Simulation summary

PET-MAD-S 1.6+D3(BJ) (machine-learned potential) gives cubic NaSr2O6At [#225] a bulk modulus of 93 GPa.
PBEsol gives tetragonal TaNbTe8 [#89] a bulk modulus of 40 GPa.
PET-OMat-S (machine-learned potential) predicts that tetragonal BaMgPt2In [#119] has a bulk modulus of 70 GPa.
PET-OMat-S (machine-learned potential) gives cubic Y3Fe4Ga4 [#217] a bulk modulus of 79 GPa.
r2SCAN predicts that orthorhombic germanium diselenide [#43] has a bulk modulus of 20 GPa.
MACE-MPA-0 (machine-learned potential) gives orthorhombic HfZrIr2W2 [#44] a bulk modulus of 253 GPa.
SevenNet-l3i5 (machine-learned potential) gives monoclinic La2Ir2RuNi [#12] a bulk modulus of 142 GPa.
SevenNet-0 (machine-learned potential) gives monoclinic Co2RhPd12 [#12] a bulk modulus of 166 GPa.
PBEsol gives orthorhombic Hf4Zr2GaSb2 [#38] a bulk modulus of 128 GPa.
PBEsol predicts that trigonal BaAlAs2O8 [#164] has a bulk modulus of 73 GPa.
PBEsol predicts that monoclinic Li4Sr4As3P [#6] has a bulk modulus of 43 GPa.
PBEsol predicts that TaPt2Ni [Pmmn] has a bulk modulus of 278 GPa.
PBEsol predicts that monoclinic LiAgSb2O4 [#6] has a bulk modulus of 33 GPa.
PBEsol gives monoclinic InGa3Al2N6 [#5] a bulk modulus of 182 GPa.
PBEsol gives cubic Ta6CrGa [#200] a bulk modulus of 201 GPa.
PBEsol gives trigonal Pb4Cd2Se5Te [#164] a bulk modulus of 57 GPa.